Formula, Case, Method, Remark, Post-adsorption work function φ [eV]
adsorbate-free Ru(0001), "reacted GaMe3 (split into CH3Ga (on Ru) and 2 × CH3 (on Ru)), coverage 0.99 per nm²", r2SCAN on r2SCAN+rVV10 geometries, other products may be lower, 4.18